Calculated properties

Crystal  Symmetry  Case  Theory  Remark  γ_surf [J m⁻²]
PdGeBi(100) surface  #12  17.5 Å film  r2SCAN+D3(BJ)+SOC  doubtful: it includes the strain energy of another functional's geometry  0.72